Calculated properties

intermetallic NaSr2Pd2 (Immm, orthorhombic) | r²SCAN | mass density: 5.07 g cm⁻³ | decomposition energy (negative if stable): 67 meV per atom | atomization energy per atom: 2.99 eV atom⁻¹ | density of states at the Fermi level: 0.38 per eV per atom